MACE-MPA-0 (machine-learned potential) run on YNpH4 (P4/mmm) finished: bulk elastic modulus = 79 GPa
MACE-MPA-0 (machine-learned potential) run on orthorhombic Y2ScN3 (Cmc2_1, no. 36) (remark: doubtful) finished: bulk elastic modulus = 121 GPa
EAM (force field) run on tetragonal W4CoCuAl10 (P4/mmm, no. 123) finished: bulk elastic modulus = 123 GPa
PBEsol run on rhombohedral CoPdGe2Si2 (R3m, no. 160) finished: bulk elastic modulus = 142 GPa
rVV10 run on orthorhombic ordered PbS0.25Se0.75 (Pmm2, no. 25) finished: bulk elastic modulus = 46 GPa
SevenNet-l3i5 (machine-learned potential) run on monoclinic Sb4As2Se2S (C2/m, no. 12) (remark: doubtful: it relaxed to a cell whose proportions differ from the given one's by over 8%) finished: bulk elastic modulus = 18 GPa
PBEsol run on orthorhombic TaAuZn2 (Cmmm, no. 65) finished: bulk elastic modulus = 159 GPa
MACE-MPA-0 (machine-learned potential) run on Zr2AgAl (I4/mmm) finished: bulk elastic modulus = 109 GPa
MACE-MPA-0 (machine-learned potential) run on Zr2PdPtGe2 (Pmc21) finished: bulk elastic modulus = 162 GPa
SevenNet-0 (machine-learned potential) run on triclinic Li3Hg2In3SeS7 (P1, no. 1) finished: bulk elastic modulus = 35 GPa
r2SCAN run on hexagonal BaSrAg8Zn2 (P-6m2, no. 187) finished: bulk elastic modulus = 66 GPa
PBEsol run on rhombohedral Nb6Mo6Pb2SiGe (R3, no. 146) finished: bulk elastic modulus = 211 GPa